DFT results

Crystal, Symmetry, Case, Theory, Remark, Top optical phonon [cm-1]
triclinic BaNa2GeSSe3, #1, -, SevenNet-l3i5+D3(BJ) (machine-learned potential), without LO-TO splitting, 351
cubic AlYZn2, #225, -, PET-OMAD-S (machine-learned potential), without LO-TO splitting, 204
Pb3Cd2S5, R-3m, -, MACE-MPA-0 (machine-learned potential), without LO-TO splitting, 263
tetragonal AuNiP, #129, -, MACE-MPA-0 (machine-learned potential), without LO-TO splitting, 292
trigonal Nb2TiWC4, #156, -, MACE-MPA-0 (machine-learned potential), without LO-TO splitting, 579
tetragonal Sc6Cu2ZnAg3, #107, -, PBEsol, without LO-TO splitting, 231
Mg4Bi2O, I4/mmm, -, MACE-MPA-0 (machine-learned potential), without LO-TO splitting, 384
monoclinic CuMgAlSe3, #8, -, SevenNet-l3i5 (machine-learned potential), without LO-TO splitting, 358
monoclinic NaTiSe4, #14, under biaxial strain of +1% in the (010) plane, PBEsol, without LO-TO splitting, 331
tetragonal WTl2OF5, #107, -, PET-OMat-S (machine-learned potential), without LO-TO splitting, 855
tetragonal Mg2Sc2Hf, #139, -, PET-MAD-S 1.6 (machine-learned potential), without LO-TO splitting, 246
cubic NaBaHgBi, #216, -, PBEsol, without LO-TO splitting, 121
tetragonal Sc4CSb2, #139, -, HSE06, without LO-TO splitting, 554
rhombohedral GaAl3P3Bi, #160, -, GFN1-xTB (tight binding), without LO-TO splitting, 337
cubic Co3AgAl4, #229, -, EAM (force field), without LO-TO splitting, 326
CuRhF6, P-31c, -, MACE-MPA-0 (machine-learned potential), without LO-TO splitting, 489
orthorhombic AuCuZn2, #59, -, PBEsol, without LO-TO splitting, 205
NbS2 (niobium disulfide), -, "two-dimensional (2D) nanosheet, uniaxial strain of -1% in the sheet plane, transverse to the shortest primitive vector", GFN1-xTB (tight binding), without LO-TO splitting, 360
tetragonal Y2O2Te (yttrium oxytelluride), #139, -, PBEsol, without LO-TO splitting, 516
tetragonal CeMnFeGe2, #119, -, MACE-MPA-0 (machine-learned potential), without LO-TO splitting, 245
monoclinic Sc3CuAu, #10, -, PBEsol, without LO-TO splitting, 252
tetragonal ordered Cs0.5Rb0.5Br0.5I0.5, #123, uniaxial strain ε = -1% along [100], PET-OMAD-S (machine-learned potential), without LO-TO splitting, 83
monoclinic VMo2NbO8, #10, -, PET-MAD-S 1.6 (machine-learned potential), without LO-TO splitting, 697
trigonal Cd4HgZnSe6, #156, -, Stillinger-Weber (force field), without LO-TO splitting, 309
monoclinic CoIr2Ge4, #12, -, MACE-MPA-0 (machine-learned potential), without LO-TO splitting, 245
Ni3AuSn2Sb, Cm, -, MACE-MPA-0 (machine-learned potential), without LO-TO splitting, 205
orthorhombic Co3Pt5, #25, -, SevenNet-0 (machine-learned potential), without LO-TO splitting, 232
tetragonal ordered ZnS0.25Se0.5Te0.25, #121, -, PET-MAD-S 1.6 (machine-learned potential), without LO-TO splitting, 288
tetragonal Cs2CrF2I4, #139, -, PET-OMat-S (machine-learned potential), without LO-TO splitting, 532
NbRu5C4, P4/mmm, -, PET-OMat-S (machine-learned potential), without LO-TO splitting, 527
Co2Pt3Ni2, R3m, -, MACE-MPA-0 (machine-learned potential), without LO-TO splitting, 241
HgSnBi2, Fm-3m, -, MACE-MPA-0 (machine-learned potential), without LO-TO splitting, 67